DFT results

When an O atom (neighbours Zn at 1.87 Å (which has 3 O), In at 2.17 Å (6 O), In at 2.20 Å (5 O), In at 2.25 Å (5 O); 2.56 Å from the defect) at an O vacancy (charge +2; the missing O was bonded to 2 In, 1 Ga and 1 Zn; nearest metals In at 2.4 Å, In at 2.5 Å, Zn at 2.6 Å, Ga at 2.8 Å and Zn at 2.9 Å) in amorphous indium gallium zinc oxide with an atomic ratio of In:Ga:Zn = 2:1:3 (1 eV broadening, energy scale calibrated to ZnO's measured peak) is calculated with r2SCAN with a full core hole (remark: not checked against measurements; a learned potential made the glass), the X-ray absorption cross-section σ at O K-edge peak 1 of 3 is 1.37 Mb, the O K-edge XANES peak height (absolute cross section, 2nd of 3 peaks) is 0.63 Mb and the peak absorption cross section σ_peak at the oxygen K edge (3rd peak out of 3) is 0.54 Mb.